{"formula": "Fe3N2", "sg": "I4/mmm", "case": "[100] axis strained by +1.5%, remaining dimensions unchanged", "xc": "rev-vdW-DF2", "remark": "not the ground state", "density of states within about 0.4 eV of the Fermi level [states/eV per atom]": 1.193, "largest spin moment on one atom [μB]": 2.502}
{"formula": "AgScSe2", "sg": "R3m", "xc": "optB88-vdW", "calculated band gap [eV]": 0.9}
{"formula": "ZnTe", "case": "[001]–[110] shear strain: +3%", "xc": "DD-r2SCANH", "calculated smallest direct gap [eV]": 2.386, "experiment": "unstrained ZnTe (F-43m): band gap = 2.26 eV (bulk)"}
{"formula": "Nb3W4", "sg": "I4/mmm", "xc": "PET-OMat-S (machine-learned potential)", "shear modulus (Hill average) [GPa]": 71.89, "Young's modulus (Hill average) [GPa]": 195.7, "elastic constant C11 [GPa]": 364.4, "elastic constant C12 [GPa]": 173.8, "elastic constant C13 [GPa]": 170.4, "elastic constant C33 [GPa]": 358.1}
{"formula": "L12 Rh3V", "xc": "PBEsol", "remark": "without LO-TO splitting", "highest zone-center phonon frequency [cm⁻¹]": 234}
{"formula": "Al8NP7", "sg": "P-4m2", "xc": "evGW0@r2SCAN", "calculated smallest direct gap [eV]": 1.789}
{"formula": "GaV2", "sg": "I4/mmm", "xc": "HSE06", "elastic Debye temperature [K]": 533.5}
{"formula": "AlLaPAs", "sg": "R3m", "case": "lattice parameters set to TlAlPAs values", "xc": "HSE06", "calculated smallest direct gap [eV]": 1.932}
{"formula": "Zn3Pb2SiP6", "sg": "C2", "xc": "PET-OMat-S (machine-learned potential)", "volume [Å³ per atom]": 23}
{"formula": "AlInS3", "sg": "C2/m", "xc": "HSE06+D3(BJ)", "formation energy [eV per atom]": -1.0}
{"formula": "Zn4Pd3Ir", "sg": "P4/mmm", "xc": "r2SCAN", "resistivity at 300 K [μΩ cm]": 6}
{"formula": "Ga2TaTi3N2", "sg": "P3m1", "xc": "r2SCAN", "formation energy [eV per atom]": -1.2}
{"formula": "BiY2SbO8", "sg": "Cmmm", "xc": "PBEsol", "remark": "without LO-TO splitting", "highest zone-center phonon frequency [cm⁻¹]": 709}
{"formula": "Ga4PNSb2", "sg": "Pmm2", "xc": "r2SCAN", "remark": "without LO-TO splitting", "highest zone-center phonon frequency [cm⁻¹]": 504}
{"formula": "MgSc2O4", "sg": "Fd-3m", "xc": "r2SCAN", "density [g/cm³]": 3.522, "mean distance to the nearest neighbour [Å]": 2.052, "lattice constant a [Å]": 8.760, "mean distance from Sc to its 6 nearest neighbours [Å]": 2.118}
{"formula": "CaCu2GeTe4", "sg": "I-42m", "xc": "HSE06", "calculated smallest direct gap [eV]": 1.613}
{"formula": "PdPtTiY", "sg": "F-43m", "xc": "HSE06", "calculated band gap [eV]": 0.0}
{"formula": "PdMgSrGe2", "sg": "I-4m2", "case": "[100]–[001] shear strain: +3%", "xc": "r2SCAN", "mean distance to the nearest neighbour [Å]": 2.709, "shortest distance from Ge to its first shell of neighbours [Å]": 2.509, "longest distance from Ge to its first shell of neighbours [Å]": 2.680}
{"formula": "Rb2TaCl6", "sg": "Fm-3m", "xc": "r2SCAN", "volume [Å³ per atom]": 28}
{"formula": "zinc-blende MgSe", "case": "(001) in-plane biaxial strain of +3%", "xc": "r2SCAN", "volume [Å³ per atom]": 27}
{"formula": "InFe2Sc", "sg": "Fm-3m", "xc": "PBEsol", "remark": "without LO-TO splitting", "highest zone-center phonon frequency [cm⁻¹]": 259}
{"formula": "CoLu2MgO6", "sg": "R-3", "xc": "PBEsol", "lowest optical phonon at the zone centre (negative if imaginary) [cm⁻¹]": 94.02}
{"formula": "ordered FrMg0.5Zn0.5I3", "sg": "P-3m1", "xc": "r2SCAN", "calculated band gap [eV]": 2.6}
{"formula": "CaSF", "sg": "C2/m", "xc": "HSE06", "remark": "without LO-TO splitting", "highest zone-center phonon frequency [cm⁻¹]": 536}
{"formula": "Ir2ZnTe4", "sg": "Fd-3m", "xc": "PET-OMAD-S (machine-learned potential)", "longitudinal speed of sound in a polycrystal [km/s]": 3.525, "transverse speed of sound in a polycrystal [km/s]": 1.752, "elastic Debye temperature [K]": 199.8}
{"formula": "ordered AlP0.25As0.5Sb0.25", "sg": "P-42m", "xc": "GFN1-xTB (tight binding)", "lowest optical phonon at the zone centre (negative if imaginary) [cm⁻¹]": 32.58}
{"formula": "Ga2CaO4", "sg": "P21", "xc": "PBEsol", "mean electron effective mass [electron masses]": 0.36}
{"formula": "Sr2MgZn", "sg": "P4/mmm", "xc": "HISS", "elastic constant C13 [GPa]": 16.87, "elastic constant C33 [GPa]": 25.60, "elastic constant C44 [GPa]": 20.25, "Poisson's ratio (Hill average)": 0.233, "longitudinal speed of sound in a polycrystal [km/s]": 3.480, "transverse speed of sound in a polycrystal [km/s]": 2.053}
{"formula": "SnZrY", "sg": "P4/nmm", "case": "lattice parameters set to YZrBi values", "xc": "r2SCAN", "density of states within about 0.2 eV of the Fermi level [states/eV per atom]": 0.662}
{"formula": "K3HCl2", "sg": "P-3m1", "case": "lattice parameters set to Rb3HCl2 values", "xc": "GAM", "lowest optical phonon at the zone centre (negative if imaginary) [cm⁻¹]": 45.91, "mean electronic relative permittivity": 2.272, "long-wavelength refractive index (mean over directions)": 1.507, "birefringence (extraordinary less ordinary index)": -0.005}
{"formula": "Li2SiSe3", "sg": "Imm2", "xc": "B3LYP", "elastic Debye temperature [K]": 249.6}
{"formula": "PtNb", "sg": "Amm2", "case": "+0.5% uniaxial strain parallel to [001]", "xc": "r2SCAN", "longest distance from Nb to its first shell of neighbours [Å]": 3.079}